Simulation summary

densified glassy SiO2, one H2O molecule, at the bottleneck of one simulation cell, within a ring of 10 Si and 10 O, centered 1.53 Å from the nearest atom of the unperturbed glass, shortest contact H···O 1.48 Å by r2SCAN+rVV10 (remark: the glass is a bond-switching model; a lower path may be missing) -> length of the hop over the barrier 5.8 Å, largest net move of an atom of the glass in the hop over the barrier 0.2 Å, barrier of that single hop from its shallower side (at coarser settings) 0.97 eV, barrier of that single hop from its deeper side (at coarser settings) 1.13 eV